DFT results

At the PET-OMat-S (machine-learned potential) level, Mn2FePd9 (P-3m1) (remark: without LO-TO splitting) shows a highest phonon wavenumber at q = 0 (without LO–TO splitting) of 223 1/cm. According to MACE-MPA-0 (machine-learned potential), NbVN (P4/nmm) (remark: without LO-TO splitting) has a highest phonon wavenumber at q = 0 (without LO–TO splitting) of 508 1/cm. At the SevenNet-l3i5 (machine-learned potential) level, Cd2NF (I41/amd) (remark: without LO-TO splitting) shows a highest phonon wavenumber at q = 0 (without LO–TO splitting) of 402 1/cm. According to PET-MAD-S 1.6 (machine-learned potential), Mo3Au2 (I4/mmm) (remark: without LO-TO splitting) has a highest phonon wavenumber at q = 0 (without LO–TO splitting) of 221 1/cm. At the DFT (PBEsol) level, Rb2MnI4 (I4/mmm) (remark: not the ground state; without LO-TO splitting) shows a highest phonon wavenumber at q = 0 (without LO–TO splitting) of 128 1/cm. According to PET-OMat-S (machine-learned potential), Nb6Ga2C (I4/mmm) (remark: without LO-TO splitting) has a highest phonon wavenumber at q = 0 (without LO–TO splitting) of 698 1/cm. At the PET-OMat-S (machine-learned potential) level, MnTiF6 (Fm-3m) (remark: without LO-TO splitting) shows a highest phonon wavenumber at q = 0 (without LO–TO splitting) of 617 1/cm. At the r2SCAN meta-GGA level, InAl2Sb3 (Imm2) (sheared by +1.5% between the [010] and [100] axes) (remark: without LO-TO splitting) shows a highest phonon wavenumber at q = 0 (without LO–TO splitting) of 311 1/cm.